DFT results

Compound  Symmetry  Case  Theory  Remark  Surface energy [J/m2]  experimental value
ferrite (Fe)  -  (111) facet  r2SCAN+rVV10  -  3.09  Fe (Im-3m): mean surface energy 2.1 J/m² (generally measured just below the melting point)
Zr2Pd3Cd  P4/mmm  (001) facet  r2SCAN meta-GGA  -  1.14  -
TiTa3N4  Pm-3m  (310) facet  r2SCAN meta-GGA  perhaps lowered by a distortion  1.63  -
HfP  Fm-3m  (100) surface  r2SCAN meta-GGA  -  0.80  -
V5GaC2  Immm  (121) facet  r2SCAN meta-GGA  -  2.67  -
HfSiTe  P4/nmm  (001) facet  r2SCAN+rVV10  -  0.23  -
Ca2Hf3O8  C2/m  (100) facet  r2SCAN meta-GGA  -  0.83  -
TiSn2O4  P42/mbc  (110) surface  r2SCAN+U  -  0.27  -
alpha-Si3N4  P31c  (10-12) surface  r2SCAN+rVV10  -  3.14  Si3N4 (phase not stated): mean surface energy 1.8 J/m² (clean powder surface)
NaNdBr4  P-1  (010) facet  r2SCAN+rVV10  -  0.24  -
Fe7Pt6  R-3m  (11-23) surface  r2SCAN meta-GGA  -  2.00  -
ZnAlSbTe  Pmm2  (010) facet  r2SCAN meta-GGA  -  0.43  -
K2LiGaAs2  Cmce  (010) facet  r2SCAN meta-GGA  -  0.15  -
Hf4GaC2  P6_3/mmc  (20-21) facet  r2SCAN meta-GGA  -  2.16  -
Nb6InSb  Pm-3  (201) surface  r2SCAN meta-GGA  -  1.99  -
ordered Ba0.5Sr0.5MoO3  P4/mmm  (001) facet  r2SCAN meta-GGA  -  1.31  -
Sc2AgTl  Fm-3m  (211) facet  r2SCAN+rVV10  -  1.43  -
Ni7Cu5  Pmm2  (011) facet  r2SCAN meta-GGA  -  2.02  -
KNi2Ga9  P6/mmm  (21-31) facet, no spin  r2SCAN meta-GGA  -  0.76  -
Cu2ZnSiSe3S  Cm  (111) facet  r2SCAN+rVV10  -  0.64  -
SrZnH4  I41/a  (001) surface  r2SCAN meta-GGA  -  0.40  -
Dy11Ni4In9  Cmmm  (100) facet, no spin  r2SCAN meta-GGA  -  1.25  -
KSrN4  C2/m  (112) facet  r2SCAN+rVV10  -  0.49  -
zinc-blende AlAs  F-43m  (110) facet  r2SCAN+rVV10  -  0.99  -
half-Heusler MnCoSb  F-43m  (100) surface  r2SCAN meta-GGA  -  1.60  -
LiSrTl4  Cmcm  (150) facet  r2SCAN meta-GGA  -  0.49  -
Pb2MgWO6  Fm-3m  (110) facet  r2SCAN meta-GGA  -  0.83  -
Ti2Nb3Mo4  P-3m1  (02-23) facet  r2SCAN+rVV10  -  3.07  -
TaGe  P2_13  (110) facet  DFT (PBEsol)  -  2.03  -
HoScO3  Pnma  (121) surface  r2SCAN meta-GGA  -  1.36  -
CdSnGeAsP  P1  (03-1) facet  r2SCAN meta-GGA  -  0.69  -
La3GaO  Pm-3m  (100) surface  r2SCAN+rVV10  -  1.01  -